Simulation summary

At the PBEsol on r2SCAN+rVV10 geometries level, perovskite GdScO3 ((110) film at +2% biaxial strain, space group Pnma, pseudocubic axes a ≤ b) (remark: not checked against measurements) shows an average gadolinium Born charge along a of 4.05 e, an average Born dynamical charge of Gd along b of 4.05 e, a ⟨Z*cc⟩ of Gd of 3.48 e, an average scandium Born charge along a of 4.09 e, an average Born dynamical charge of Sc along b of 4.09 e and a ⟨Z*cc⟩ of Sc of 3.93 e.